Calculated properties

| crystal | system | theory | remark | ¹⁷O NMR quadrupolar coupling parameter C_Q [MHz] |
|---|---|---|---|---|
| amorphous oxide with a metal composition of In:Ga:Zn = 1:2:1 | O atom (bonded to 1 In and 2 Ga; to 1 In and 3 Ga without the defect; 2.59 Å from the defect) at an O vacancy (charge +2; the missing O was bonded to 1 In and 3 Ga; nearest metals In at 2.0 Å, Ga at 2.3 Å, Ga at 2.3 Å, Ga at 2.6 Å and Ga at 3.4 Å) | HSE06 on r²SCAN geometries | such values missed their lab check; a learned potential made the glass; includes a lasting rearrangement of the glass; the sign means little, as η is near 1 | 4.03 |